Calculated properties

Q: What does r²SCAN give for Nb4N5 (I4/m)?
A: The density is 7.24 g/cm³, the energy above competing phases is 26 meV/atom, the cohesive energy is 6.74 eV/atom and the states at Fermi level is 0.20 per eV per atom.

Q: What does r²SCAN+rVV10 give for TlI3 (P-3c1)?
A: The density is 6.33 g/cm³, the energy above competing phases is 13 meV/atom and the cohesive energy is 2.02 eV/atom.

Task: estimate the r²SCAN result for CuMoO2 (R-3m).
Answer: density 7.41 g/cm³, energy above competing phases 270 meV/atom, cohesive energy 5.11 eV/atom and states at Fermi level 0.25 per eV per atom

Task: estimate the r²SCAN result for NbBe2C2 (P-3m1).
Answer: density 5.19 g/cm³, energy above competing phases 66 meV/atom, cohesive energy 6.20 eV/atom and states at Fermi level 0.21 per eV per atom

Q: What does r²SCAN+rVV10 give for LiVS2 (P63/mmc)?
A: The density is 3.40 g/cm³, the energy above competing phases is 56 meV/atom and the cohesive energy is 4.50 eV/atom.

Q: What does r²SCAN+rVV10 give for K11Bi5O11 (Cm)?
A: The density is 4.67 g/cm³ and the cohesive energy is 3.41 eV/atom.

Task: estimate the r²SCAN result for Fe3Pd2 (P4/mmm).
Answer: density 9.44 g/cm³, energy above competing phases 14 meV/atom, cohesive energy 4.53 eV/atom and states at Fermi level 0.63 per eV per atom

Task: estimate the r²SCAN result for NiBe3Al2 (P63/mmc).
Answer: density 3.73 g/cm³, energy above competing phases 19 meV/atom, cohesive energy 4.16 eV/atom and states at Fermi level 0.15 per eV per atom

Q: What does r²SCAN give for Sr3Mg4Zn2N6 (C2/m)?
A: The density is 4.55 g/cm³, the energy above competing phases is 47 meV/atom and the cohesive energy is 3.66 eV/atom.

Task: estimate the r²SCAN result for YSn (Cmcm).
Answer: density 6.26 g/cm³, energy above competing phases -17 meV/atom, cohesive energy 4.54 eV/atom and states at Fermi level 0.53 per eV per atom

Q: What does r²SCAN give for HfZrO (P31m)?
A: The density is 10.16 g/cm³, the energy above competing phases is 16 meV/atom, the cohesive energy is 6.91 eV/atom and the states at Fermi level is 0.27 per eV per atom.

Q: What does r²SCAN+rVV10 give for beta-InSe (P63/mmc)?
A: The density is 5.44 g/cm³, the energy above competing phases is -41 meV/atom and the cohesive energy is 3.33 eV/atom.
Experimentally, InSe (P63/mmc) has a density of 5.55 g/cm³ (hexagonal).

Task: estimate the r²SCAN+rVV10 result for Ru3PdIn4 (Im-3m).
Answer: density 11.00 g/cm³, energy above competing phases 86 meV/atom, cohesive energy 4.57 eV/atom and states at Fermi level 0.72 per eV per atom

Task: estimate the r²SCAN+rVV10 result for ordered In0.5Al0.5N (Pna21).
Answer: density 5.57 g/cm³, energy above competing phases 10 meV/atom and cohesive energy 4.90 eV/atom

Task: estimate the r²SCAN result for SmNiO3 (R-3c).
Answer: density 7.98 g/cm³, energy above competing phases 14 meV/atom and states at Fermi level 0.11 per eV per atom

Task: estimate the r²SCAN result for BaLa2O2 (I4/mmm).
Answer: density 4.37 g/cm³, energy above competing phases 28 meV/atom, cohesive energy 5.54 eV/atom and states at Fermi level 0.49 per eV per atom

Q: What does r²SCAN give for NdDyBiO4Br (P4mm)?
A: The density is 7.63 g/cm³ and the energy above competing phases is 30 meV/atom.

Q: What does r²SCAN give for GaTiS2 (P63/mmc)?
A: The density is 3.75 g/cm³, the cohesive energy is 4.40 eV/atom and the states at Fermi level is 0.503 per eV per atom.

Task: estimate the r²SCAN+rVV10 result for CrCd3Al28Sb32 (P-43m).
Answer: density 4.43 g/cm³, energy above competing phases 52 meV/atom, cohesive energy 3.32 eV/atom and states at Fermi level 0.27 per eV per atom

Q: What does r²SCAN+rVV10 give for AlGeAs (Imm2)?
A: The density is 4.22 g/cm³, the energy above competing phases is 105 meV/atom and the cohesive energy is 3.92 eV/atom.

Task: estimate the r²SCAN result for Ca3CdO4 (Pm-3m).
Answer: density 4.54 g/cm³, energy above competing phases 2 meV/atom and cohesive energy 5.07 eV/atom

Q: What does r²SCAN give for B19 MoIr (Pmma)?
A: The density is 16.24 g/cm³, the energy above competing phases is -69 meV/atom, the cohesive energy is 6.72 eV/atom and the states at Fermi level is 0.65 per eV per atom.

Task: estimate the r²SCAN result for Rb3Zn4As4Br (Amm2).
Answer: density 4.32 g/cm³, energy above competing phases 54 meV/atom, cohesive energy 2.39 eV/atom and states at Fermi level 0.09 per eV per atom

Task: estimate the r²SCAN+rVV10 result for SrLaAgTe3 (Pnma).
Answer: density 6.06 g/cm³, energy above competing phases 14 meV/atom and cohesive energy 4.30 eV/atom

Task: estimate the r²SCAN result for tetragonal PbTiO3 (P4mm).
Answer: density 7.60 g/cm³, energy above competing phases -27 meV/atom and cohesive energy 5.75 eV/atom
As measured, it has a density of 7.9 g/cm³ (single crystal).

Task: estimate the r²SCAN result for FeRh3Be16Al4 (P3m1).
Answer: density 4.58 g/cm³, energy above competing phases 9 meV/atom, cohesive energy 4.48 eV/atom and states at Fermi level 0.13 per eV per atom

Task: estimate the r²SCAN+rVV10 result for Rb4ThSe8 (I-4).
Answer: density 3.96 g/cm³, energy above competing phases 77 meV/atom and cohesive energy 3.56 eV/atom

Task: estimate the r²SCAN result for Bi2PtAuO7 (Imma).
Answer: density 10.50 g/cm³, energy above competing phases 119 meV/atom, cohesive energy 3.79 eV/atom and states at Fermi level 0.23 per eV per atom

Q: What does r²SCAN give for HoCr6Ge4 (C2)?
A: The density is 7.25 g/cm³ and the states at Fermi level is 0.384 per eV per atom.

Q: What does r²SCAN give for MgZr6In (Fm-3m)?
A: The density is 6.38 g/cm³, the energy above competing phases is 14 meV/atom, the cohesive energy is 4.92 eV/atom and the states at Fermi level is 0.91 per eV per atom.

Task: estimate the GGA-PBEsol result for CsCl-type PdIn.
Answer: density 10.73 g/cm³, energy above competing phases 9 meV/atom and states at Fermi level 0.34 per eV per atom

Q: What does r²SCAN+rVV10 give for Dy3BeZrS7 (P63)?
A: The density is 5.46 g/cm³, the energy above competing phases is 104 meV/atom and the states at Fermi level is 0.25 per eV per atom.